[DD-PBE0 on HSE06 geometries] α-quartz silica (P3₂21), complex of a F-for-O substitution and a B-for-Si substitution, charge -1, spin 1/2, about C1 symmetry, nucleus: F with 1 B at 1.48 Å, part of the defect, 2.1 Å from the atom with the most spin (remark: this charge is never the stable one): Fermi contact hyperfine constant for ¹⁹F = 1048 MHz, ¹⁹F axial hyperfine parameter (A∥ − a_iso)/2 = 119 MHz, integrated spin magnetization in the atom's Voronoi volume = 0.106 electrons
[PBEsol on HSE06 geometries] c-indium oxide, complex of an In vacancy and a F-for-O substitution, charge -1, spin 1/2, on the In site with 6 O at a mean 2.19 Å, about C1 symmetry, nucleus: F with 3 In at 2.21 to 2.31 Å, part of the defect, 4.61 Å from the atom with the most spin (remark: this charge is never the stable one; in a test radical the isotropic part was over 25% off the all-electron value): Fermi contact hyperfine constant for ¹⁹F = -0.28 MHz, ¹⁹F axial hyperfine parameter (A∥ − a_iso)/2 = 0.88 MHz
[DFT-HSE06] 4H-silicon carbide (P6₃mc), complex of a F interstitial and a Si vacancy, 4H polytype, charge -1, spin 1, on the hexagonal site of Si, about Cs symmetry, nucleus: F with 1 C at 1.43 Å, part of the defect, 2.41 Å from the atom with the most spin (remark: in a test radical the isotropic part was over 25% off the all-electron value): Fermi contact hyperfine constant for ¹⁹F = -83.6 MHz, ¹⁹F axial hyperfine parameter (A∥ − a_iso)/2 = -30.7 MHz
[DD-PBE0 on HSE06 geometries] wurtzite GaN (P63mc), F on N's site, charge +1, spin 1/2, about Cs symmetry, nucleus: F with 3 Ga at 2.05 to 2.07 Å, part of the defect, 2.67 Å from the atom with the most spin (remark: this charge is never the stable one): Fermi contact hyperfine constant for ¹⁹F = 1528 MHz, ¹⁹F axial hyperfine parameter (A∥ − a_iso)/2 = 86.7 MHz, integrated spin magnetization in the atom's Voronoi volume = 0.134 electrons
[PBEsol on HSE06 geometries] monoclinic hafnium oxide (P2₁/c), complex of a H interstitial and a F-for-O substitution, charge +1, spin 1/2, on the O site with 3 Hf at a mean 2.08 Å, about C1 symmetry, nucleus: F with 3 Hf at 2.15 to 2.26 Å and 1 O at 2.47 Å, part of the defect, 3.9 Å from the atom with the most spin (remark: this charge is never the stable one; in a test radical the isotropic part was over 25% off the all-electron value): Fermi contact hyperfine constant for ¹⁹F = -0.49 MHz, ¹⁹F axial hyperfine parameter (A∥ − a_iso)/2 = 0.62 MHz
[DD-PBE0 on HSE06 geometries] InGaZnO4 (P2/m), Si on Ga's site next to interstitial F, Ga and Zn ordered in rows, charge +1, spin 1/2, about C1 symmetry, nucleus: F with 1 Ga at 1.84 Å and 1 Zn at 1.95 Å, part of the defect, 2.29 Å from the atom with the most spin (remark: a lower, rearranged state exists): Fermi contact hyperfine constant for ¹⁹F = 115 MHz, ¹⁹F axial hyperfine parameter (A∥ − a_iso)/2 = 69.1 MHz, integrated spin magnetization in the atom's Voronoi volume = 0.032 electrons